According to HSE06, Li6Tc3N6HF2 (P63/mmc) has a net moment of 0.0 μB per atom. According to r2SCAN+rVV10, tetragonal Bi₂Mg₉Te₆ (bismuth magnesium telluride) (P4̄m2, no. 115) has a net moment of 0.0 μB per atom. At the r2SCAN level, LiGd2HI4 (Pmma) shows a net moment of 0.0 μB per atom. At the r2SCAN+rVV10 level, monoclinic BiScTe₃ (bismuth scandium telluride) (P2₁/m, no. 11) shows a net moment of 0.0 μB per atom. According to r2SCAN, α-nickel sulphide has a net moment of 0.0 μB per atom. At the r2SCAN+rVV10 level, monoclinic NiSi₂Se₅F (Pc, no. 7) shows a net moment of 0.0 μB per atom. According to r2SCAN, monoclinic RuRhInSb₄ (ruthenium rhodium indium antimonide) (P2₁/c, no. 14) has a net moment of 0.0 μB per atom. At the r2SCAN level, monoclinic NaTiHg intermetallic (P2₁/m, no. 11) shows a net moment of 0.0 μB per atom. According to r2SCAN, hexagonal Ti₇Co₅B₆ (titanium cobalt boride) (P6/mmm, no. 191) (remark: the magnetic order is undecided) has a net moment of 0.0 μB per atom. At the r2SCAN+rVV10 level, Lu2SnO4 (P-1) shows a net moment of 0.0 μB per atom. At the r2SCAN level, monoclinic Zr₃BN₅ (P2/m, no. 10) shows a net moment of 0.0 μB per atom. According to r2SCAN, hexagonal LaCuSi (lanthanum copper silicide) (P6̄m2, no. 187) has a net moment of 0.0 μB per atom.